First-principles data

r²SCAN+rVV10//rev-vdW-DF2 predicts that H loss from adsorbed SiHCl3 to give SiCl3* and H* on the Co/Si termination of CoSi(100) after preadsorption of 4.3 PF3/nm² (1.17 nm² cell) (remark: the same calculation in rev-vdW-DF2 missed its lab check on clean surfaces' barriers; the slab's lower magnetic state isn't used; the top lies below the separated reactants or products) has an energy of the transition state relative to the gas-phase reactant of -0.81 eV. rev-vdW-DF2 predicts that the reaction SiH2Cl2* → SiHCl2* + H* on Si-terminated C54-TiSi2(111) precovered with 4.4 CH3CH(CH3)O per nm² (1.36 nm² cell) (remark: this method missed its lab check on clean surfaces' barriers; the layer has a lower arrangement that the search missed; the surface itself rearranges; counts from the reactant's rearranged layer; the top may be too high, as its layer is in a higher form than the reactant's; the search may have missed a lower arrangement of the layer; getting through the layer probably has a higher barrier) has an energy of the transition state relative to the gas-phase reactant of 0.89 eV. rev-vdW-DF2 predicts that SiH4* → SiH3* + H* on Rh(111) already carrying 11.9 × 10¹⁴ F adatoms/cm² (1.01 nm² cell) (remark: this method missed its lab check on clean surfaces' barriers) has an energy of the transition state relative to the gas-phase reactant of -0.24 eV. r²SCAN+rVV10//rev-vdW-DF2 gives the reaction Ru(Me-amd)2(CO)2* → Ru(Me-amd)2(CO)* + CO* on Ru(0001) precovered with 23.9 B per nm² (1.59 nm² cell, Me-amd: N,N'-dimethylacetamidinate) (remark: the same calculation in rev-vdW-DF2 missed its lab check on clean surfaces' barriers; the barrier may be too high, as the path starts above the reactants' lowest state; the surface itself rearranges; the search may have missed a lower arrangement of the layer) an energy of the transition state relative to the gas-phase reactant of 0.07 eV. r²SCAN+rVV10//rev-vdW-DF2 predicts that the step RuCl4* → RuCl3* + Cl* on Cl-precovered CsCl-type RuSi(110) (Ru/Si termination, 6.2 Cl nm⁻²) (0.97 nm² cell) (remark: the same calculation in rev-vdW-DF2 missed its lab check on clean surfaces' barriers; the saddle has no imaginary mode on a rigid slab; the surface itself rearranges; the layer rearranges into a higher form than its reference, and a lower one may exist; the search may have missed a lower arrangement of the layer; any barrier to entering the layer is left out; may be bound too weakly, as this method favours another spin) has an energy of the transition state relative to the gas-phase reactant of -2.03 eV. RPBE//rev-vdW-DF2 predicts that the reaction SiH3N(CH3)2* → SiH2N(CH3)2* + H* on Si-terminated PtSi(011) (axes b < a < c) precovered with 3.8 N(CH3)2 per nm² (1.58 nm² cell) (remark: any barrier to entering the layer is left out) has an energy of the transition state relative to the gas-phase reactant of 2.07 eV. r²SCAN+rVV10//rev-vdW-DF2 gives the reaction Ir(MeCp)(cod)* → Ir(cyclo[CCH2CH2CHCHCH2CH2CH])(MeCp)* + H* on Ir(211) precovered with 7.7 NH per nm² (1.82 nm² cell, cod: 1,5-cyclooctadiene) (remark: the same calculation in rev-vdW-DF2 missed its lab check on clean surfaces' barriers; any barrier to entering the layer is left out; DFT didn't follow the whole path) an energy of the transition state relative to the gas-phase reactant of -0.89 eV. r²SCAN+rVV10//rev-vdW-DF2 gives MoO2I2* → MoOI2* + O* on Mo(110) already carrying 10.7 × 10¹⁴ Si adatoms/cm² (1.12 nm² cell) (remark: the same calculation in rev-vdW-DF2 missed its lab check on clean surfaces' barriers; the surface itself rearranges; the layer rearranges into a higher form than its reference, and a lower one may exist; DFT didn't follow the whole path; a reactant or product has no intact minimum) an energy of the transition state relative to the gas-phase reactant of -4.03 eV and an energy of the transition state less that on the clean surface, both relative to the gas of 2.52 eV. rev-vdW-DF2 predicts that the reaction Mo((CH3)3CN)2(N(CH3)2)2* → Mo((CH3)3CN)(N(CH3)2)2* + (CH3)3CN* on Si-terminated tetragonal MoSi2(112) precovered with 19.4 Mo per nm² (1.65 nm² cell) (remark: this method missed its lab check on clean surfaces' barriers; only an estimate, as no saddle converged) has an energy of the transition state relative to the gas-phase reactant of -5.77 eV. RPBE//rev-vdW-DF2 predicts that the reaction Ni(EtCp)2* → Ni(cyclo[C(CHCH3)CHCHCHCH])(EtCp)* + H* on Al/Ni-terminated NiAl(110) precovered with 1.8 CH3CH(CH2)CH3 per nm² (1.64 nm² cell) (remark: any barrier to entering the layer is left out) has an energy of the transition state relative to the gas-phase reactant of 1.20 eV. optB88-vdW//rev-vdW-DF2 gives the reaction SiCl4* → SiCl3* + Cl* on Si-terminated TaSi2(10-12) precovered with 15.7 F per nm² (1.53 nm² cell) (remark: the same calculation in rev-vdW-DF2 missed its lab check on clean surfaces' barriers; the layer has a lower arrangement that the search missed; the barrier may be far too high, as the path may not begin at the reactant's lowest pose; the surface itself rearranges; counts from the reactant's rearranged layer; the top may be too high, as its layer is in a higher form than the reactant's; the search may have missed a lower arrangement of the layer; may include a further rebuilding of the surface) an energy of the transition state relative to the gas-phase reactant of 1.55 eV. r²SCAN+rVV10//rev-vdW-DF2 gives the reaction Co(Me-amd)2* → Co(Me-amd)* + Me-amd* on Si-terminated CoSi2(111) precovered with 8.1 Cl per nm² (1.49 nm² cell, Me-amd: N,N'-dimethylacetamidinate) (remark: the same calculation in rev-vdW-DF2 missed its lab check on clean surfaces' barriers; the surface itself rearranges; the layer rearranges into a higher form than its reference, and a lower one may exist; only an estimate, as no saddle converged; may be bound too weakly, as this method favours another spin) an energy of the transition state relative to the gas-phase reactant of 1.03 eV. r²SCAN+rVV10//rev-vdW-DF2 predicts that the reaction NiCp(NO)* → Ni(NO)* + (Cp)* on Ni-terminated δ-Ni2Si(100) (axes b < a < c) precovered with 13.4 Si per nm² (1.05 nm² cell) (remark: the same calculation in rev-vdW-DF2 missed its lab check on clean surfaces' barriers; the barrier may be too high, as the path starts above the reactants' lowest state; the surface itself rearranges; DFT didn't follow the whole path) has an energy of the transition state relative to the gas-phase reactant of -1.55 eV.